Computed values

hydrogenated amorphous silicon (a-Si:H) containing 10% hydrogen (H<sub>12</sub>Si<sub>108</sub> supercell), reaction Si-H + HCl → Si-Cl + H2 of one molecule with one Si-H bond, at one 1.5 Å bond picked as typical, with the attacked Si bonded to H at 1.50, Si at 2.38, Si at 2.39 and Si at 2.41 Å, and the leaving H to 1 Si by r²SCAN+rVV10 (remark: this method missed its lab check on reaction energies; a learned potential made the glass; some cells of the glass have a lower form) -> free energy of reaction (each gas at 1 bar, with the by-product removed to the gas, 25 °C) -0.20 eV, free energy of reaction (each gas at 1 bar, with the by-product removed to the gas, 400 °C) -0.10 eV, free energy of reaction (each gas at 1 bar, with the by-product removed to the gas, 900 °C) 0.00 eV
H-free amorphous silicon oxycarbide with 9 at.% C (Si<sub>42</sub>C<sub>10</sub>O<sub>64</sub> model), reaction Si-O + H2S → Si-SH + H-O of one molecule with one Si-O bond, at one 1.66 Å bond picked as typical, with the attacked Si bonded to 3 O and 1 C, and the leaving O to 2 Si at an angle of 129° to the bond by r²SCAN+rVV10 (remark: this method missed its lab check on reaction energies; the glass is a bond-switching model; other bonds change too) -> free energy of reaction (each gas at 1 bar, 25 °C) 2.48 eV, free energy of reaction (each gas at 1 bar, 400 °C) 3.11 eV, free energy of reaction (each gas at 1 bar, 900 °C) 3.89 eV
vitreous TiSi<sub>2</sub>O<sub>6</sub>, reaction Si-O + NH3 → Si-NH2 + H-O of one molecule with one Si-O bond, at one 1.66 Å bond picked for a low transition state, with the attacked Si bonded to 4 O, and the leaving O to 1 Si and 1 Ti at an angle of 142° to the bond by r²SCAN+rVV10 (remark: this method missed its lab check on reaction energies; a learned potential made the glass; other bonds change too; the search is unsure in glasses with a metal; counted from a lower form of the glass) -> free energy of reaction (each gas at 1 bar, 25 °C) 0.28 eV, free energy of reaction (each gas at 1 bar, 400 °C) 0.91 eV, free energy of reaction (each gas at 1 bar, 900 °C) 1.69 eV
non-crystalline SiO<sub>2</sub> with 1 mol of OH per 6 mol of Si (simulation cell Si<sub>36</sub>O<sub>75</sub>H<sub>6</sub>), reaction Si-O + HBr → Si-Br + H-O of one molecule with one Si-O bond, at one 1.59 Å bond picked as typical, with the attacked Si bonded to 4 O, and the leaving O to 2 Si at an angle of 172° to the bond by r²SCAN+rVV10 (remark: this method missed its lab check on reaction energies; the glass is a bond-switching model; the attacked bond doesn't fully break) -> free energy of reaction (each gas at 1 bar, 25 °C) 1.89 eV, free energy of reaction (each gas at 1 bar, 400 °C) 2.49 eV, free energy of reaction (each gas at 1 bar, 900 °C) 3.26 eV
vitreous InGaZnO<sub>4</sub>, reaction Zn-O + HBr → Zn-Br + H-O of one molecule with one Zn-O bond, at one 1.97 Å bond picked as typical, with the attacked Zn bonded to 4 O, and the leaving O to 1 Zn, 1 Ga and 2 In at angles of 104°, 106° and 112° to the bond by r²SCAN+rVV10 (remark: this method missed its lab check on reaction energies; a learned potential made the glass; other bonds change too; the search is unsure in glasses with a metal; the molecule falls apart with no barrier; includes a lasting rearrangement of the glass) -> free energy of reaction (each gas at 1 bar, 25 °C) 1.57 eV, free energy of reaction (each gas at 1 bar, 400 °C) 2.21 eV, free energy of reaction (each gas at 1 bar, 900 °C) 3.05 eV
vitreous GeS<sub>2</sub>, reaction Ge-S + H2S → Ge-SH + H-S of one molecule with one Ge-S bond, at one 2.21 Å bond picked as typical, with the attacked Ge bonded to 4 S, and the leaving S to 2 Ge at an angle of 98° to the bond by r²SCAN+rVV10 (remark: this method missed its lab check on reaction energies; a learned potential made the glass) -> free energy of reaction (each gas at 1 bar, 25 °C) 1.13 eV, free energy of reaction (each gas at 1 bar, 400 °C) 1.67 eV, free energy of reaction (each gas at 1 bar, 900 °C) 2.33 eV
vitreous SnO<sub>2</sub>, reaction Sn-O + CH3OH → Sn-OCH3 + H-O of one molecule with one Sn-O bond, at one 2.09 Å bond picked for a low product, with the attacked Sn bonded to 6 O, and the leaving O to 3 Sn at angles of 106° and 124° to the bond by r²SCAN+rVV10 (remark: this method missed its lab check on reaction energies; a learned potential made the glass; other bonds change too; the search is unsure in glasses with a metal) -> free energy of reaction (each gas at 1 bar, 25 °C) 0.86 eV, free energy of reaction (each gas at 1 bar, 400 °C) 1.66 eV, free energy of reaction (each gas at 1 bar, 900 °C) 2.68 eV
vitreous WO<sub>3</sub>, reaction W-O + HF → W-F + H-O of one molecule with one W-O bond, at one 1.76 Å bond picked for a low product, with the attacked W bonded to 5 O, and the leaving O to 2 W at an angle of 126° to the bond by r²SCAN+rVV10 (remark: this method missed its lab check on reaction energies; a learned potential made the glass; its cells are open ones, with large voids; the search is unsure in glasses with a metal; the molecule falls apart with no barrier) -> free energy of reaction (each gas at 1 bar, 25 °C) -0.90 eV, free energy of reaction (each gas at 1 bar, 400 °C) -0.32 eV, free energy of reaction (each gas at 1 bar, 900 °C) 0.42 eV
vitreous Zr<sub>2</sub>Al<sub>2</sub>O<sub>7</sub>, reaction Zr-O + HBr → Zr-Br + H-O of one molecule with one Zr-O bond, at one 2.17 Å bond picked as typical, with the attacked Zr bonded to 8 O, and the leaving O to 1 Al and 2 Zr at angles of 97° and 112° to the bond by r²SCAN+rVV10 (remark: this method missed its lab check on reaction energies; a learned potential made the glass; other bonds change too; the search is unsure in glasses with a metal; the molecule splits at another bond first; the attacked bond doesn't fully break) -> free energy of reaction (each gas at 1 bar, 25 °C) 3.00 eV, free energy of reaction (each gas at 1 bar, 400 °C) 3.64 eV, free energy of reaction (each gas at 1 bar, 900 °C) 4.47 eV
borophosphosilicate glass with three B and two P to 14 Si (modelled as Si28B6P4O75), reaction B-O + H2S → B-SH + H-O of one molecule with one B-O bond, at one 1.37 Å bond picked for a low transition state, with the attacked B bonded to 3 O, and the leaving O to 1 B and 1 Si at an angle of 118° to the bond by r²SCAN+rVV10 (remark: this method missed its lab check on reaction energies; the glass is a bond-switching model; the attacked bond doesn't fully break) -> free energy of reaction (each gas at 1 bar, 25 °C) 1.34 eV, free energy of reaction (each gas at 1 bar, 400 °C) 1.96 eV, free energy of reaction (each gas at 1 bar, 900 °C) 2.73 eV
amorphous SiOₓ with x = 1.75 (modelled as Si40O70), reaction Si-Si + NH3 → Si-NH2 + H-Si of one molecule with one Si-Si bond, at one 2.3 Å bond picked for a low product, with the attacked Si bonded to 3 O and 1 Si, and the leaving Si to 3 O and 1 Si at angles of 110°, 110° and 111° to the bond by r²SCAN+rVV10 (remark: this method missed its lab check on reaction energies; the glass is a bond-switching model) -> free energy of reaction (each gas at 1 bar, 25 °C) -0.41 eV, free energy of reaction (each gas at 1 bar, 400 °C) 0.20 eV, free energy of reaction (each gas at 1 bar, 900 °C) 0.97 eV
amorphous Si4O5N2, reaction Si-O + HCl → Si-Cl + H-O of one molecule with one Si-O bond, at one 1.61 Å bond picked as typical, with the attacked Si bonded to 2 O and 2 N, and the leaving O to 2 Si at an angle of 167° to the bond by r²SCAN+rVV10 (remark: this method missed its lab check on reaction energies; a learned potential made the glass) -> free energy of reaction (each gas at 1 bar, 25 °C) 1.73 eV, free energy of reaction (each gas at 1 bar, 400 °C) 2.32 eV, free energy of reaction (each gas at 1 bar, 900 °C) 3.08 eV